Computed values

At the rVV10 level, Zr2TiHfS6Se2 (Cm) (remark: doubtful: the cell and its end members may not have kept one structure) shows a mixing enthalpy with respect to Pm HfZrS3Se and Pm TiZrS3Se of 3.944 meV/atom.